DFT results

LaYO3 (lanthanum yttriate) (Ibca)
functional: r2SCAN
distance between the nearest yttrium and oxygen atoms: 2.25 Å
distance between the nearest lanthanum and oxygen atoms: 2.37 Å

Ba2SrWO6 (C2/m), (11-1) surface plane, O-terminated, with 2 Ba beneath and, on the other side, O-terminated, with SrWO2 beneath
functional: r2SCAN
γ_avg: 0.86 J/m2
position of filled surface states above the valence band edge: 0.46 eV
mean tensile surface stress averaged over in-plane directions: 1.0 N/m